DFT results

formula; system; theory; remark; thermodynamic threshold (T = 0 K) [eV]
the gas-phase dissociative ionization e⁻ + SiH3(SH) → SiH3⁺ + SH + 2 e⁻; -; B2GP-PLYP-D3(BJ)//ωB97X-D3(BJ); not checked against measurements; 11.67
production of GeH3⁻ plus BCl2 by dissociative attachment of a free electron to vapor-phase B(GeH3)Cl2; -; ωB97M-V//ωB97X-D3(BJ); not checked against measurements; 1.86
gas-phase dissociative ionization e⁻ + SnMe3Et → SnMe3 + C2H5⁺ + 2 e⁻; -; PBE0-D3(BJ)//ωB97X-D3(BJ); not checked against measurements; 10.84
dissociative ionization of gaseous WFCl5 into WFCl4 + Cl⁺ + 2 e⁻ by electron impact; -; B2GP-PLYP-D3(BJ)//ωB97X-D3(BJ); not checked against measurements; 15.29
the gas-phase ion-pair formation e⁻ + Ti(OtBu)3 → Ti(OtBu)2⁺ + OtBu⁻ + e⁻; -; PBE0-D3(BJ)//ωB97X-D3(BJ); not checked against measurements; 9.01
the gas-phase dissociative ionization e⁻ + Mo(CO)4(NH3) → Mo(CO)4 + NH3⁺ + 2 e⁻; -; r2SCAN-D4//ωB97X-D3(BJ); not checked against measurements; 11.22
gas-phase dissociative electron attachment e⁻ + SiH2(iPr) → SiH2 + iPr⁻; -; ωB97M-V//ωB97X-D3(BJ); not checked against measurements; 2.60
gas-phase ion-pair formation e⁻ + GaMeI → GaI⁺ + CH3⁻ + e⁻; -; CCSD(T)//ωB97X-D3(BJ); not checked against measurements; 9.94
gas-phase dissociative electron attachment e⁻ + MoCpH2 → MoCpH + H⁻; -; B2GP-PLYP-D3(BJ)//ωB97X-D3(BJ); "not checked against measurements; a ground state's spin is unsure"; 2.14
InH(NH2)⁻ + NH2 channel of dissociative attachment to InH(NH2)2 in the gas phase; -; r2SCAN-D4//ωB97X-D3(BJ); "not checked against measurements; a structure keeps a stray imaginary mode"; 1.48
electron-induced cleavage of a free Mo(CO)5(OH2) molecule into neutral Mo(CO)4(OH2), the CO⁺ fragment ion and 2 outgoing electrons; -; PBE0-D3(BJ)//ωB97X-D3(BJ); not checked against measurements; 15.51
the gas-phase ion-pair formation e⁻ + SnCl4 → SnCl3⁺ + Cl⁻ + e⁻; -; ωB97M-V//ωB97X-D3(BJ); not checked against measurements; 8.64
gas-phase dissociative electron attachment e⁻ + Zn(tBu)2 → Zn(tBu)⁻ + tBu; -; PBE0-D3(BJ)//ωB97X-D3(BJ); not checked against measurements; 1.37
the gas-phase dissociative electron attachment e⁻ + AsO2F → AsO2⁻ + F; -; ωB97M-V//ωB97X-D3(BJ); not checked against measurements; 0.25
gas-phase EI fragmentation pathway CH2FCF2 + e⁻ → [CF2]⁺ + CH2F + 2e⁻; parent molecule: 1,1,2-trifluoroethyl radical; CCSD(T)//ωB97X-D3(BJ); not checked against measurements; 13.75
dissociative ionization of gaseous PH2F into PHF + H⁺ + 2 e⁻ by electron impact; -; ωB97M-V//ωB97X-D3(BJ); not checked against measurements; 16.78